Simulation summary

Compound	Space group	System	Theory	Remark	Result
iridium	Fm-3m, No. 225	(7 7 -1) surface plane, non-reconstructed, misoriented from the (110) plane	RPBE on rescaled PBEsol geometries	not checked against measurements	surface energy σ 2.5 J/m^2
a free-standing (111) film of 4 cation layers cut from brookite (Pbca) TiO2	-	indexed on a 9.2 × 5.4 × 5.1 Å cell, with 7 H2O taken up on each face per 74 Å² cell	one-shot HSE06 on r2SCAN+rVV10 orbitals and geometries	the same calculation in r2SCAN+rVV10 missed its lab check	surface energy σ (mean of both faces, relative to the crystal and free H2O at 0 K) -0.3 J/m^2; ΔE per adsorbed H2O with respect to the clean film (negative when adsorption is favored) -0.790 eV
T-phase (P42/nmc) HfO2 (112) film with 8 layers of metal ions and vacuum on both sides	-	3 adsorbed HCl per face per 36 Å² surface unit cell, indices based on a 3.6 × 3.6 × 5.2 Å unit cell	one-shot HSE06 on r2SCAN+rVV10 orbitals and geometries	not checked against measurements; it may have no barrier to the lower form; only metastable	surface energy σ (mean of both faces, relative to the crystal and free HCl at 0 K) -0.2 J/m^2; formation energy relative to monoclinic P21/c bulk and gas-phase HCl at 0 K 99.5 meV per cation
titanium mononitride (153) surface	Fm-3m, No. 225	unreconstructed, vicinal to Ti-terminated (111), lowest-energy step-edge termination (PBEsol, midway chemical potentials), least-coordinated atom Ti with 3 neighbours, 1 excess N atom per period relative to bulk and terraces	r2SCAN+rVV10 on rescaled PBEsol geometries	not checked against measurements; run without spin, though a magnetic state lies lower	surface energy σ (chemical potentials midway between the pure elements' limits) 3.2 J/m^2